Q: What does LDA give for Al1 Cu1 Ta1 (I4mm)?
A: The formation energy is -0.19 eV per atom.